Calculated properties

| Formula | Space group | System | Functional | Remark | Result |
|---|---|---|---|---|---|
| Ac7Na3Cs4O14 | R3m, #160 | - | DFT-r2SCAN | without LO-TO splitting | maximum zone-center phonon frequency (no LO-TO splitting) 412 cm-1 |
| HfAlF7 | Cmme, #67 | temperature: 300 | Boltzmann equation in PET-MAD, on a structure that the potential relaxed and DFT didn't | - | direction-averaged lattice thermal conductivity at room temperature from the phonon BTE with a machine-learning interatomic potential 7.18 W/m·K; lattice thermal conductivity along the most conductive direction at room temperature from the Boltzmann transport equation with a machine-learned potential 10.03 W/m·K; MLIP-BTE phonon thermal conductivity at room temperature, minimised over all directions 5.10 W/m·K; κL anisotropy (max/min) at room temperature from the phonon BTE with an ML potential 1.97; direction-averaged LTC in the isotopically pure limit at room temperature (MLP-based phonon BTE) 7.19 W/m·K; average phonon linewidth-to-frequency ratio at room temperature from the Boltzmann transport equation with a machine-learned interatomic potential 2.5 % |